{"formula": "Ti3B2", "sg": "P4/mbm, tetragonal", "xc": "r2SCAN meta-GGA", "formation enthalpy [eV atom⁻¹]": -0.64}
{"formula": "RaY2CoO5", "sg": "Immm, orthorhombic", "xc": "r²SCAN+U shifted to the HSE06 gap", "n∞": 2.04, "high-frequency dielectric constant": 4.14, "index of refraction n for 589 nm light": 2.08, "long-wavelength Δn": 0.019, "birefringence at a wavelength of 589 nm": 0.023, "constringence": 35}
{"formula": "Hf3Ni7", "sg": "P-1, triclinic", "xc": "r2SCAN meta-GGA", "Hf 5d orbital occupancy per atom": 3.2, "occupied Hf 5d band center relative to the Fermi level [eV]": -2.97, "Ni 3d orbital occupancy per atom": 8.8, "occupied Ni 3d band center relative to the Fermi level [eV]": -2.13}
{"formula": "CePd2Al2", "sg": "P4/nmm, tetragonal", "xc": "r2SCAN meta-GGA", "Ce 5d orbital occupancy per atom": 2.1, "occupied Ce 5d band center relative to the Fermi level [eV]": -2.30, "Ce 4f orbital occupancy per atom": 1.1, "occupied Ce 4f band center relative to the Fermi level [eV]": -0.39, "Pd 4d orbital occupancy per atom": 9.3, "occupied Pd 4d band center relative to the Fermi level [eV]": -3.69}
{"formula": "Zr6Tl2H", "sg": "Fm-3m, cubic", "xc": "r2SCAN meta-GGA", "⟨V_Bader⟩(Zr) [Å³]": 19.0, "⟨V_Bader⟩(Tl) [Å³]": 30.2, "⟨V_Bader⟩(H) [Å³]": 6.1}
{"formula": "CoIrPt14", "sg": "Amm2, orthorhombic", "xc": "r2SCAN meta-GGA", "Drude plasma frequency [eV]": 4.47, "√⟨v_F²⟩ [×10⁵ m/s]": 2.85, "product of electrical resistivity ρ and carrier mean free path λ [×10⁻¹⁶ Ω m²]": 8.03, "min. plasma freq. [eV]": 3.12, "largest principal value of ωp [eV]": 5.12, "ρλ product along the best axis [×10⁻¹⁶ Ω m²]": 6.46}
{"formula": "ZrTa2C2", "sg": "Immm, orthorhombic", "xc": "r2SCAN meta-GGA", "Drude plasma frequency [eV]": 4.39, "√⟨v_F²⟩ [×10⁵ m/s]": 5.91, "product of electrical resistivity ρ and carrier mean free path λ [×10⁻¹⁶ Ω m²]": 15.8, "min. plasma freq. [eV]": 3.10, "largest principal value of ωp [eV]": 5.23, "ρλ product along the best axis [×10⁻¹⁶ Ω m²]": 12.4}
{"formula": "Pd12Au3Ga", "sg": "P4/mmm", "xc": "r2SCAN meta-GGA", "palladium 4d density of states at the Fermi energy per eV per palladium atom": 1.18, "gold 5d density of states at the Fermi energy per eV per gold atom": 0.16, "gallium 4s density of states at the Fermi energy per eV per gallium atom": 0.12, "gallium 4p density of states at the Fermi energy per eV per gallium atom": 0.18}